Calculated properties

GAM predicts that a (10$\bar{1}$1)-oriented rhombohedral LiSnAs surface (No. 166) (14.4 Å thick layer) has an electron affinity of 3.30 eV. BLYP gives a V$_{Ba}$ (q = 0) center in tetragonal BaIr$_{2}$B$_{2}$ (No. 139) (25-atom supercell, referenced to the pure elements) (remark: doubtful: it includes the strain energy of another functional's geometry) an E$_{f}$ of 2.00 eV. HSE06 gives Cd substituting for Zn in AgZnGa (I4mm) (1 in 9) an energy of substitution of 0.17 eV. LDA predicts that a (110)-oriented orthorhombic Ti$_{3}$Ge surface (No. 63) (10.0 Å thick layer) has an electronic density of states near the Fermi level (within about 0.2 eV) of 0.967 states/eV per atom. r2SCAN predicts that a V$_{Zn}$ (q = 0) center (site 2 of 2) in monoclinic Mg$_{3}$Zn$_{4}$O$_{7}$ (No. 12) (periodic cell with 28 atoms) has a calculated largest energy gap near the Fermi level of 3.166 eV and a calculated energy separation between the highest filled and lowest empty states of 0.000 eV. r2SCAN+SOC gives a (10$\bar{1}$0)-oriented hexagonal Mg$_{3}$Y$_{3}$IrZn$_{2}$ surface (No. 189) (18.5 Å thick layer) an electronic density of states near the Fermi level (within about 0.2 eV) of 0.994 states/eV per atom. SCAN+rVV10 gives a (100)-oriented orthorhombic Fr$_{4}$RbBr$_{5}$ surface (No. 71) (7.7 Å thick layer) a calculated VBM–CBM gap of 3.82 eV. r2SCAN gives a V$_{Ti}$ (q = 0) center in trigonal Ti$_{6}$N$_{2}$O (No. 162) (periodic cell with 27 atoms) a mean radial displacement of the defect's first coordination shell (positive outward) of 0.100 Å and a maximum host-atom displacement Δr$_{max}$ of 0.103 Å. r2SCAN+rVV10 predicts that a (101)-oriented tetragonal Rb$_{2}$PdBr$_{4}$Cl$_{2}$ surface (No. 139) (11.8 Å thick layer) has an electron affinity of 5.55 eV. WC gives a (001)-oriented monoclinic Nb$_{4}$Ru surface (No. 12) (8.5 Å thick layer) (remark: doubtful: it includes the strain energy of another functional's geometry) a surface energy σ of 2.81 J/m2. MS0 gives a (10$\bar{1}$1)-oriented rhombohedral Ti$_{2}$Pd$_{2}$Sn surface (No. 166) (11.1 Å thick layer) a magnetization M of 0.48 Bohr magnetons per atom. r2SCAN gives Se substituting for Te in Mg2Cd2S3Te (P3m1) (1 in 4) a lattice parameter along the a axis of 4.198 Å, a unit-cell edge length c of 13.61 Å, a ⟨d$_{NN}$⟩ (dopant site, 4-fold coordination) of 2.616 Å and a change in cell volume per atom of -1.421 %.